As3 In4 Te1 (I-42m, No. 121), H<sub>i</sub> center by r²SCAN+rVV10 → change of the cell's net moment with one H atom added 0.00 μB
cubic Co<sub>3</sub>O<sub>4</sub>, transition: Néel by HSE06 fit to orders, Monte Carlo → Néel temperature by the fit to orders in HSE06 14 K; vs expt.: Néel temperature 33 K (spinel, bulk)
Ag2 Bi1 Y5 (I4/mcm, No. 140) by PBEsol → density 6.83 g/cm³, energy above competing phases 15 meV/atom, states at Fermi level 0.99 per eV per atom
As4 Mo16 Ra1 Ta18 (P4/mmm, No. 123) by r²SCAN+rVV10 → surface energy of the lowest termination of the easiest face 0.81 J/m²
Al1 Ge1 Mg1 N3 (Cc, No. 9) by HSE06 → theoretical band gap 4.55 eV
YNi3B2 (P6/mmm), (10-10) surface, no spin by r2SCAN → surface energy 1.86 J/m²
Ge1 In1 K1 Pd2 (P4/nmm, No. 129) by r²SCAN+rVV10 → density 6.71 g/cm³, energy above competing phases 76 meV/atom, cohesive energy 3.70 eV/atom, states at Fermi level 0.48 per eV per atom
Se5 Sn2 Zn1 (P-1, No. 2) by r²SCAN+rVV10 → volume 25.1 Å³ per atom